compound & space group & functional & remark & CBM effective mass [m₀] \\
\hline
RhClBr2 & C2/m & r²SCAN+D3(BJ) & - & 1.23 \\
AlIn4CuTe8 & P-42m & DFT (PBEsol) & doubtful: two programs disagree under PBEsol & 0.28 \\
IrRbAgKH6 & F-43m & DFT (PBEsol) & - & 0.57 \\
In2ScYN4 & Pmm2 & LAK & - & 0.27 \\
La2ZnSiO6 & R-3 & EV93 & doubtful & 3.33 \\
Sr2AuAs & R3m & r2SCAN meta-GGA & - & 0.42 \\
BaCs2Cl4 & I4/mmm & HSE06 hybrid DFT & - & 0.46 \\
Al2B2PAs3 & Cm & DFT (PBEsol) & - & 0.28 \\
TiCs2I2Br4 & I4/mmm & r2SCAN meta-GGA & doubtful & 2.13 \\
Na3GaP2O8 & C2/m & r2SCAN meta-GGA & - & 0.49 \\
GaZnMgAgS4 & I-4 & r2SCAN meta-GGA & - & 0.22 \\
Na2LiGaI4 & I4/mmm & HLE16 & - & 0.41 \\
Na2KP & Fm-3m & DFT-LDA & - & 0.13 \\
LaTeF & P4/nmm & SOGGA & - & 0.38 \\
Ga2STe2 & Cc & DFT (PBEsol) & - & 0.25 \\
In2GaAl2N5 & R3m & r²SCAN+SOC & - & 0.16 \\